We ran r2SCAN+rVV10 on hexagonal lanthanum oxysulphide [P-3m1] and found that its rigidity modulus is 54 GPa and its tensile modulus is 139 GPa. We ran r2SCAN meta-GGA on MgGaAlSnN4 [P-421c] and found that its rigidity modulus is 87 GPa and its tensile modulus is 220 GPa. We ran r2SCAN meta-GGA on hexagonal La2Si [P-62m] and found that its rigidity modulus is 20 GPa and its tensile modulus is 51 GPa. We ran r2SCAN meta-GGA on hexagonal Y3Ge5 [P-62c] and found that its rigidity modulus is 57 GPa and its tensile modulus is 139 GPa. We ran r2SCAN meta-GGA on monoclinic strontium magnesium tantalate [P21/c] and found that its rigidity modulus is 82 GPa and its tensile modulus is 209 GPa. When rhombohedral Na2Pb2TeSe2 [R-3m] is calculated with r2SCAN+rVV10, the rigidity modulus is 19 GPa and the tensile modulus is 50 GPa. When tetragonal HgBe2Te3 [I-4m2] is calculated with r2SCAN meta-GGA, the rigidity modulus is 28 GPa and the tensile modulus is 70 GPa. We ran r2SCAN+rVV10 on tetragonal HfTa2Bi [P4/nmm] and found that its rigidity modulus is 24 GPa and its tensile modulus is 65 GPa. In the lab, In (A6, I4/mmm) shows a shear modulus of 3.68 GPa. In the lab, In (I4/mmm) shows a Young's modulus of 11 GPa (293 K). When orthorhombic indium metal [Cmce] is calculated with r2SCAN+rVV10, the rigidity modulus is 22 GPa and the tensile modulus is 56 GPa. We ran r2SCAN meta-GGA on SrZn12 [Ima2] and found that its rigidity modulus is 43 GPa and its tensile modulus is 107 GPa. We ran r2SCAN meta-GGA on monoclinic HfTaO3N [P21] and found that its rigidity modulus is 119 GPa and its tensile modulus is 306 GPa. We ran DFT (PBEsol) on rhombohedral Sc4Ti3WN8 [R-3m] and found that its rigidity modulus is 184 GPa and its tensile modulus is 450 GPa. We ran DFT (PBEsol) on cubic Ti3As3Te [I-43m] and found that its rigidity modulus is 45 GPa and its tensile modulus is 115 GPa. When orthorhombic Er3Ru2GaGe2 [Cmc21] is calculated with r2SCAN meta-GGA, the rigidity modulus is 54 GPa and the tensile modulus is 140 GPa. When Ag2BeSiSe4 [I-4] is calculated with r2SCAN+rVV10, the rigidity modulus is 16 GPa and the tensile modulus is 44 GPa. When monoclinic Ni5CdB4 [C2/m] is calculated with r2SCAN meta-GGA, the rigidity modulus is 77 GPa and the tensile modulus is 205 GPa.